At the r²SCAN level, nickel at the Σ13 (31-40)[0001] symmetric tilt boundary of hexagonal close-packed Ru (solute on the Ru site 0.9 Å away from the interface plane, boundary area of 0.83 nm² per solute atom) (remark: this method missed its lab check) shows a segregation energy from a substitutional site in bulk Ru (negative if bound) of -0.27 eV.